- Pca2₁ HfO$_{2}$:N (3.12% anion-site substitution, 1.56% of O sites vacant for charge compensation), (001) film strained -2% biaxially, Hf$_{32}$O$_{61}$N$_{2}$ model cell, polarization reversed uniformly by way of the tetragonal structure: r2SCAN+rVV10 mean anion travel with respect to the cation sublattice 0.562 Å, effective charge per anion over the polarisation reversal path -2.03 e
- polar orthorhombic (Pca21) ZrO2 with Be on 3.12% of the cation sites and compensating vacancies on 1.56% of the O sites, (111) film at 0% biaxial strain, one quasi-random Zr31BeO63 cell, uniform polarization reversal through the tetragonal structure: r2SCAN+rVV10 mean anion travel with respect to the cation sublattice 0.536 Å, effective charge per anion over the polarisation reversal path -1.97 e
- HfO$_{2}$ (polar orthorhombic Pca2₁) doped with Y on 6.25% of the cation sublattice and charge-balanced by vacancies on 1.56% of O sites, biaxially strained (-2%) (001) film, single Hf$_{30}$Y$_{2}$O$_{63}$ SQS, coherent polarization reversal through the tetragonal structure: r2SCAN+rVV10 mean anion travel with respect to the cation sublattice 0.557 Å, effective charge per anion over the polarisation reversal path -2.02 e